LuTaN2O (space group Pmc21) was studied in GGA-PBEsol, where its calculated band gap equals 1.40 eV.

MoFe$_5$ (space group C2/m) was studied in PBEsol+DMFT, where its maximum PM-phase persistent d-shell moment equals 1.635 μ_B and its largest unscreened (instantaneous) d-shell local moment equals 2.281 μ_B.

Within GGA-PBEsol, SrGe2Te3 (space group P-3m1) is found to have a volume per atom of 29.2 Å3/atom.

Within AM05, MgAl2GeN4 (space group I-42m) is found to have an electron effective mass m* of 0.31 m0.

Within MACE-MPA-0 (machine-learned potential), ScMoN$_3$ (space group Ama2) (+4.5% biaxial strain parallel to (100), zero out-of-plane strain) is found to have a lowest ω$_{opt}$(Γ) (< 0 if imaginary) of -97.91 cm^-1.

Zr$_2$Cu$_2$Ag$_2$InAl (space group P$\bar{4}$m2) (cell parameters taken from Zr$_2$Pd$_2$Ag$_2$InAl) was studied in GGA-PBEsol, where its phonon contribution to the basal-plane electrical resistivity at 300 K equals 27.31 μΩ-cm, its phonon-limited electrical resistivity ρ$_c$ at 300 K equals 26.63 μΩ-cm, its EPC constant λ equals 0.449 and its average distance an electron travels between collisions at 300 K equals 5.412 nm.

PbSn$_5$Se$_6$ (space group C2/m) was studied in MACE-MPA-0 (machine-learned potential), where its formation energy from the elements equals -0.46 eV per atom.

Within r²SCAN, monoclinic Sc6AlGaSi4 (space group No. 12) ((001) biaxial strain, ε = -1.6%) is found to have a DOS within ~0.4 eV of E$_F$ of 0.496 states/eV per atom, an energy difference ΔE with respect to the unstrained lattice of 7.859 meV/atom and a mean biaxial stress (tension positive) of -4.390 GPa.

Within HSE, ordered InP$_{0.5}$Sb$_{0.5}$ (space group Cm) is found to have an electron effective mass m* of 0.04 m0.

Within PET-OMat-S (machine-learned potential), Sc$_2$ZrZnN (space group P4/mmm) is found to have a volume per atom of 17.2 Å3/atom.

Within GGA-PBEsol, Ca$_3$ZnAl$_3$In$_2$ (space group P$\bar{6}$2m) is found to have a volume per atom of 22.7 Å3/atom.

Rb$_2$Ag$_2$SeTe (space group P$\bar{6}$m2) was studied in PET-OMAD-S (machine-learned potential) (remark: without LO-TO splitting), where its top zone-centre optical mode equals 168 cm^-1.

Within HSE, ZrIrCoAl (space group F$\bar{4}$3m) (+2.4% isotropic strain within the (001) plane) is found to have a calculated band gap of 0.00 eV.

Within optB86b-vdW, BaSrZnO$_2$Br$_2$ (space group Cm) (remark: doubtful: it includes the strain energy of another functional's geometry) is found to have a ΔE$_{mix}$ vs. C2/m Ba$_2$ZnO$_2$Br$_2$ and C2/m Sr$_2$ZnO$_2$Br$_2$ of 5.783 meV/atom.

Within TM, GaAl$_2$P$_2$Sb (space group I$\bar{4}$m2) (at 1 GPa) is found to have a volume per atom of 22.5 Å3/atom.

Within r²SCAN, WNiSi$_2$ (space group Cm) is found to have a density of 9.693 g/cm3, a nearest-neighbor distance averaged over all atoms of 2.489 Å, an a-axis lattice constant of 8.935 Å, a length of lattice vector b of 2.835 Å, a unit-cell parameter c of 4.247 Å and a lattice angle β of the conventional cell of 108.0 degrees.

MnCd3O4 (space group Pmmm) was studied in GGA-PBEsol (remark: not the ground state), where its formation energy from the elements equals -1.08 eV per atom.

MoPt3 (space group Pm-3m) (on the lattice of CrPt3) was studied in r2SCAN+SOC, where its DOS within ~0.2 eV of E$_F$ equals 0.713 states/eV per atom, its maximum local spin moment equals 1.573 μ_B and its largest absolute orbital contribution to an atom's magnetic moment equals 0.031 μ_B.

Within GGA-PBEsol, Ti$_3$MoCo$_2$ (space group Fmm2) is found to have a DOS within ~0.2 eV of E$_F$ of 1.263 states/eV per atom, a Hill-averaged shear modulus G$_H$ of 38.31 GPa, a Hill-averaged Young's modulus of 107.6 GPa, an isotropically averaged Drude plasma energy of 2.491 eV, a product of resistivity and electron mean free path, averaged over directions of 14.27 10⁻¹⁶ Ω m² and a Poisson's ratio (Hill) of 0.404.

Within LDA (VWN), Sc$_2$AlN$_3$ (space group Immm) is found to have a calculated minimum vertical band gap of 1.484 eV.

AlGaS$_3$ (space group Cc) was studied in r²SCAN, where its mean electronic dielectric constant ε$_∞$ equals 4.978 and its n$_{avg}$ (long-wavelength limit, mean over directions) equals 2.231.

Zn$_3$Al$_2$Te$_6$ (space group R3) was studied in MACE-MPA-0 (machine-learned potential) (remark: without LO-TO splitting), where its top zone-centre optical mode equals 297 cm^-1.

YRh (space group P6$_3$/mmc) was studied in GGA-PBEsol, where its basal-plane resistivity scaling figure of merit (ρ$_{0λ}$) equals 19.05 10⁻¹⁶ Ω m² and its c-axis resistivity–mean free path product equals 20.54 10⁻¹⁶ Ω m².

Within GFN1-xTB (tight binding), B3 BeTe (uniaxial [001] strain of +1.5%) is found to have a volume per atom of 21.6 Å3/atom.

Within HSE, HfV$_3$ (space group Fm$\bar{3}$m) is found to have a DOS within ~0.2 eV of E$_F$ of 1.091 states/eV per atom and an average Fermi velocity of 4.479 10⁵ m/s.

Within MACE-MPA-0 (machine-learned potential), Zr$_4$C$_3$O (space group Pm$\bar{3}$m) is found to have a formation energy from the elements of -1.34 eV per atom.

Within r²SCAN, ScHfAu$_2$ (space group Fm$\bar{3}$m) is found to have a DOS within ~0.2 eV of E$_F$ of 0.859 states/eV per atom, an average Fermi velocity of 4.430 10⁵ m/s, an isotropically averaged Drude plasma energy of 5.303 eV and a product of resistivity and electron mean free path, averaged over directions of 9.008 10⁻¹⁶ Ω m².

Within HSEsol, La2NiSn3 (space group Pmm2) is found to have a DOS within ~0.2 eV of E$_F$ of 0.337 states/eV per atom.

Within r2SCAN+D3(BJ), C$_2$H$_3$HgClN (space group P2$_1$/m) is found to have a density of 4.162 g/cm3, a nearest-neighbor distance averaged over all atoms of 1.440 Å and an average distance from the Hg site to its first coordination shell of 2.337 Å.

BaSr$_2$ZnSi$_2$O$_8$ (space group P$\bar{3}$m1) (-0.75% isotropic strain within the (11$\bar{2}$0) plane) was studied in TM, where its energy difference ΔE with respect to the unstrained lattice equals 1.288 meV/atom and its mean biaxial stress (tension positive) equals -1.835 GPa.

Within GGA-PBEsol, Sr$_2$GeS$_4$ (space group P2$_1$/m) is found to have a lowest ω$_{opt}$(Γ) (< 0 if imaginary) of -50.87 cm^-1, a mean electronic dielectric constant ε$_∞$ of 5.254 and a n$_{avg}$ (long-wavelength limit, mean over directions) of 2.292.

ZrPtCoZn (space group I$\bar{4}$m2) was studied in GGA-PBEsol, where its lowest ω$_{opt}$(Γ) (< 0 if imaginary) equals 139.2 cm^-1.